DFT results

| crystal | space group | case | method | remark | result | experiment |
|---|---|---|---|---|---|---|
| AcNbO<sub>4</sub> | P2/c, no. 13 | - | r2SCAN+rVV10 | - | net magnetization 0.00 μ_B/atom | - |
| NaCa3CeV3O13 | P1 | - | r2SCAN+U | - | formation energy from the elements -2.98 eV per atom | - |
| MgSe<sub>3</sub>Si | Cmc2<sub>1</sub>, no. 36 | - | HSE06 hybrid DFT | - | computed lowest direct bandgap 2.06 eV; computed E<sub>g</sub> (with SOC) 2.01 eV | - |
| CaF<sub>6</sub>Sn (01-12) | R-3, no. 148 | against: Si | HSE06, as a correction to r2SCAN+rVV10 | - | IP_HSE06 11.74 eV; electron affinity χ calculated with HSE06 3.64 eV | - |
| Rb3BaIO6 | R-3c | - | r2SCAN meta-GGA | - | weighted surface energy of the Wulff shape 0.39 J/m^2; relative area of the most exposed facet family in the Wulff construction 78 %; degree of flatness of the equilibrium particle shape 1; Wulff shape elongation 2.78; ECS sphericity 0.81; 5 nm particle formation energy -1.472 eV per atom | - |
| samarium zirconate | Fd-3m, no. 227 | - | r2SCAN meta-GGA | - | ρ 6.60 g/cc; E<sub>hull</sub> (compound itself excluded from the hull) -1 meV per atom | density = 6490 kg/m³ |
| S<sub>4</sub>SiTh (213) | I4<sub>1</sub>/acd, no. 142 | - | r2SCAN meta-GGA | - | surface energy γ 0.42 J/m^2 | - |
| scheelite-type LuVO4 | I41/a | - | r2SCAN meta-GGA | - | electronic dielectric permittivity ε<sub>el</sub> (r2SCAN meta-GGA) 4.84 | - |
| CuK<sub>2</sub>Te<sub>4</sub>V | Fddd, no. 70 | temperature: 300, carriers: electrons, doping: 19 | phonons at Γ and the response to a field (r2SCAN+rVV10) | - | DC dielectric constant specified in the AMSET settings 14.2; effective polar optical phonon energy 13 meV | - |
| AlCLi | P6<sub>3</sub>mc, no. 186 | - | r2SCAN meta-GGA | - | volume 9.8 Å³/atom | - |
| Ba<sub>3</sub>O<sub>12</sub>Sc<sub>2</sub>Te<sub>2</sub> | P4<sub>2</sub>/mcm, no. 132 | - | r2SCAN meta-GGA | - | net magnetization 0.00 μ_B/atom | - |
| Al<sub>2</sub>La<sub>2</sub>O<sub>9</sub>SrTi | P3c1, no. 158 | - | r2SCAN meta-GGA | - | ρ 6.02 g/cc; E<sub>hull</sub> (compound itself excluded from the hull) 7 meV per atom; cohesion energy 6.70 eV per atom | - |
| ditungsten trinitride (0001) | P6<sub>3</sub>/mcm, no. 193 | - | r2SCAN meta-GGA | - | surface energy γ 2.62 J/m^2 | - |
| BaSr3Mg8N8 | P2/m | - | r2SCAN+rVV10 | - | ρ 4.03 g/cc; E<sub>hull</sub> (compound itself excluded from the hull) 24 meV per atom; cohesion energy 3.94 eV per atom | - |
| Ge<sub>3</sub>Y (131) | Cmcm, no. 63 | - | r2SCAN meta-GGA | - | surface energy γ 0.91 J/m^2 | - |
| Bi<sub>3</sub>O<sub>8</sub>Sb (111) | P-1, no. 2 | - | r2SCAN meta-GGA | - | surface energy γ 0.84 J/m^2 | - |
| O<sub>8</sub>Sn<sub>3</sub>Zr | P-42<sub>1</sub>m, no. 113 | - | r2SCAN meta-GGA | - | formation energy from the elements -2.30 eV per atom | - |
| N<sub>12</sub>Pt<sub>2</sub>Ti<sub>13</sub> | R-3m, no. 166 | - | r2SCAN meta-GGA | - | shear modulus G 139 GPa; Young's modulus of elasticity 357 GPa | - |
| AsGaSi (010) | Pmn2<sub>1</sub>, no. 31 | - | the study of adsorption in HSE06 (starting from r2SCAN's structures) | - | O adsorption energy (HSE06) 1.30 eV; S adsorption energy (HSE06) 0.00 eV; ΔΔE_ads(O − S) from HSE06 hybrid DFT 1.30 eV | - |
| La2Si3 | Imm2 | (013) surface | r2SCAN meta-GGA | on the LaSi side of (013), next to La and Si | N<sub>2</sub> dissociation barrier relative to the adsorbed molecule at the r2SCAN level 0.93 eV; energy of dissociatively adsorbed N<sub>2</sub> with adjacent fragments, using the r²SCAN functional -2.21 eV; r²SCAN transition state energy for dissociative chemisorption of N<sub>2</sub> -0.12 eV | - |
| Al<sub>4</sub>C<sub>4</sub>Hf | R-3m, no. 166 | - | r2SCAN meta-GGA | - | net magnetization 0.00 μ_B/atom | - |
| FeSi-type OsSi | P213 | - | r2SCAN meta-GGA | - | shear modulus G 88.1 GPa; Young's modulus of elasticity 234 GPa | - |
| Rh<sub>2</sub>Se | Fm-3m, no. 225 | - | r2SCAN meta-GGA | - | volume 15.9 Å³/atom | - |
| CuZn37PtInTe40 | Pm | - | r2SCAN+rVV10 | - | ρ 5.82 g/cc; cohesion energy 2.69 eV per atom | - |